First-principles data

When neutral F_i in monoclinic MgCd4ZnS6 [#6] (24-atom cell) is calculated with DFT-r2SCAN, the maximum atomic displacement in the host lattice is 0.363 Å.
When trigonal Mg6SSe5 [#157] is calculated with DFT-r2SCAN, the formation energy from the elements is -1.50 eV/atom.
When the hexagonal YNi2Ge(10-10) surface [#194] (3.5 Å film) is calculated with HSEsol (remark: doubtful: it includes the strain energy of another functional's geometry), the surface energy is 2.09 J/m2.
We ran optB88-vdW on hexagonal ordered Hf0.5Ti0.5N [#194] (remark: doubtful: it includes the strain energy of another functional's geometry) and found that its formation energy from the elements is -1.98 eV/atom.
When a sheet of HgI2 [I41/amd] (1 layer) is calculated with HSE06+D3, the average nearest-neighbor distance ⟨dNN⟩ is 2.818 Å, the thickness excluding van der Waals radii is 6.633 Å and the cell length a is 8.884 Å.
We ran HSEsol on Co8P8Te5Se3 [P1] and found that its computed energy gap is 1.02 eV.
When tetragonal Ba4LaO5 [#79] is calculated with SevenNet-l3i5 (machine-learned potential), the Voigt–Reuss–Hill shear modulus is 25.14 GPa, the Young's modulus (Voigt–Reuss–Hill average) is 65.67 GPa, the C11 is 85.42 GPa, the C12 is 41.19 GPa, the C13 is 44.36 GPa and the C33 is 77.14 GPa.
We ran MACE-MPA-0 (machine-learned potential) on a neutral Au antisite on the Te site in LiLa2AuO2Te2 [P-4m2, #115] (supercell size: 32 atoms, reference: pure elements) and found that its formation enthalpy is 1.34 eV.
When the cubic MgPdAuZn(110) surface [#216] (13.3 Å film) is calculated with PET-OMat-S (machine-learned potential), the surface energy is 0.86 J/m2.
We ran DFT-HSE06 on monoclinic ordered Cd0.2Hg0.4Zn0.4S [#8] and found that its formation energy from the elements is -0.60 eV/atom.
We ran DFT-HSE06 on monoclinic ordered In0.25Ga0.75P0.75As0.25 [#6] and found that its cell length a is 6.532 Å, its unit cell dimension b is 3.960 Å, its lattice parameter c is 6.875 Å, its calculated density is 4.593 g cm⁻³, its average nearest-neighbor distance ⟨dNN⟩ is 2.395 Å and its cell angle beta (conventional cell) is 90.01 degrees.
When neutral V_Al (10-fold site) in hexagonal Ba3Al5 [#194] (32-atom cell) is calculated with r²SCAN+D3(BJ), the D(E) averaged from about 0.4 eV below to about 0.4 eV above EF is 0.452 states/eV per atom.
We ran HSE06+D3 on a sheet of ScInS3 [P21/m] (2 layers) and found that its average nearest-neighbor distance ⟨dNN⟩ is 2.466 Å, its thickness excluding van der Waals radii is 17.38 Å and its average interlayer distance d is 9.991 Å.
When Y_La in orthorhombic La2Pd4ZnAl3 [#21] (1 in 8) is calculated with DFT-HSE06 (remark: doubtful: it relaxed to a cell whose proportions differ from the given one's by over 8%), the substitution energy E_sub is 0.10 eV.
When I_Se in orthorhombic CsCuCdSe2 [#67] (1 in 12) is calculated with DFT-PBEsol (remark: doubtful: the moment doesn't fit the electron count, so bands are partly filled on this k-mesh), the cell spin magnetic moment is 0.667 μ_B and the highest spin magnetic moment among all atomic sites is 0.077 μ_B.
We ran BLYP on the tetragonal Sr4PbS5(110) surface [#87] (13.3 Å film) (remark: doubtful: it includes the strain energy of another functional's geometry) and found that its surface energy is 0.57 J/m2.
We ran DFT-r2SCAN on the orthorhombic Co2Si(110) surface (7.3 Å film) and found that its surface energy is 2.44 J/m2.
When the hexagonal LaPdGa(10-10) surface [#189] (12.4 Å film) is calculated with PET-OMat-S (machine-learned potential), the surface energy is 0.91 J/m2.
We ran BLYP on the tetragonal Co3Si(100) surface [#139] (7.1 Å film) (remark: doubtful: it includes the strain energy of another functional's geometry) and found that its surface energy is 1.82 J/m2.
We ran DFT-r2SCAN on the cubic LaCrF6(001) surface [#225] (4.2 Å film) and found that its magnetic moment per atom is 0.38 μB per atom.
We ran DFT (LDA) on ZrCo2P2 [I4/mmm] (remark: doubtful: it includes the strain energy of another functional's geometry) and found that its formation energy from the elements is -1.10 eV/atom.
When Al substituting for Si (site 1 of 4) in Ge2Si [Pmm2] (1 in 16) is calculated with SevenNet-l3i5 (machine-learned potential), the substitution energy E_sub is 0.03 eV.
We ran vdW-DF2 on Cu_Fe (site 1 of 3) in rhombohedral FeGa [#166] (1 in 13) and found that its D(E) averaged from about 0.4 eV below to about 0.4 eV above EF is 0.766 states/eV per atom, its spin polarization P close to the Fermi level is -33.47 %, its cell spin magnetic moment is 21.4 μ_B and its highest spin magnetic moment among all atomic sites is 2.036 μ_B.
When tetragonal K2NaMnCl6 [#87] is calculated with r²SCAN+rVV10, the computed largest eigenvalue gap in the neighborhood of the Fermi level is 1.415 eV and the computed HOMO-LUMO energy gap ΔEHL is 0.701 eV.
When the orthorhombic CoPTe(100) surface [#31] (3.6 Å film) is calculated with DFT-r2SCAN, the average nearest-neighbor distance ⟨dNN⟩ is 2.197 Å, the extent of the slab's atomic coordinates along the surface normal is 2.837 Å and the shortest interatomic distance is 2.073 Å.
We ran DFT-r2SCAN on neutral Sb_In (site 3 of 4) in monoclinic ordered In0.5Al0.5As0.625Sb0.375 [#8] (32-atom cell, from the pure elements) (remark: doubtful) and found that its formation enthalpy is 2.00 eV.
We ran DFT-HSE06 on monoclinic Y5HfN6 [#12] and found that its D(E) averaged from about 0.4 eV below to about 0.4 eV above EF is 0.112 states/eV per atom.
When Zr3CAs [Cmcm] is calculated with r²SCAN+rVV10, the formation energy from the elements is -1.15 eV/atom.
When Ni3Pt3Al2 [Fmmm] is calculated with DFT-PBEsol, the formation energy from the elements is -0.61 eV/atom.
We ran DFT-r2SCAN on neutral V_Na (11-fold site) in trigonal CsNa2Bi [#164] (32-atom cell, from the pure elements) and found that its formation enthalpy is 1.55 eV.
We ran r²SCAN+rVV10 on Sb substituting for Se (next to 1 Cd, 1 Mg and 2 Zn) in MgCdZn2Se4 [Cm] (1 in 16) (remark: doubtful: it includes the strain energy of another functional's geometry) and found that its substitution energy E_sub is 2.86 eV.
When the (101) surface of BaMn2Bi2 [I4/mmm] (4.3 Å film) is calculated with DFT-HSE06 (remark: not the ground state), the D(E) averaged from about 0.2 eV below to about 0.2 eV above EF is 0.377 states/eV per atom, the spin polarization P close to the Fermi level is -75.10 % and the highest spin magnetic moment among all atomic sites is 4.529 μ_B.